Computed values

r²SCAN predicts that a W interstitial defect (W(i)) in GaN (net spin moment: 1 μB for charge +5, 0 μB for charge +4) (remark: an unsure charge correction; one charge would lose its carrier to a band) has a configuration-coordinate difference ΔQ between the q = +5 and q = +4 equilibrium geometries of 1.81 amu^½ Å and a largest single-atom relaxation between charge states +5 and +4 of 0.11 Å.